Calculated properties

Within DD-RSH-CAM, Pd on Sc's site in ScAl7N8 (Cm) (an ordered alloy) is found to have a full width at half maximum of the emission band at 300 K for hole capture at charge -1 of 0.53 eV.